Calculated properties

Within r2SCAN+D4, the (001) surface of TiNF [Pmmn] is found to have a surface energy per unit area of 0.17 J/m².
C15 NaPt2(331) [Fd-3m, cubic] was studied in r2SCAN, where its surface energy per unit area equals 1.44 J/m².
PdPtAg(013) [Imm2, orthorhombic] was studied in r2SCAN, where its surface energy per unit area equals 1.31 J/m².
BaPt2(10-11) [P6/mmm, hexagonal] was studied in PBE, where its surface energy per unit area equals 0.87 J/m².